Calculated properties

1. CdSn₂As₂(11-20) slab [R-3m, no. 166], 4.0 Å slab: optB88-vdW (remark: doubtful: it includes the strain energy of another functional's geometry) surface energy γ 0.57 J/m^2